DFT results

[HSE06] rhombohedral Zn3HgMgS5 (space group R3m, #160): formation energy = -0.92 eV per atom
[r²SCAN] trigonal MgSrSbH (space group P3m1, #156): formation energy = -0.81 eV per atom
[rSCAN] rhombohedral YCaSbS (space group R3m, #160) (remark: doubtful: it includes the strain energy of another functional's geometry): formation energy = -1.79 eV per atom
[LDA] rhombohedral Ga4MgP4S (space group R3m, #160) (remark: doubtful: it includes the strain energy of another functional's geometry): formation energy = -0.59 eV per atom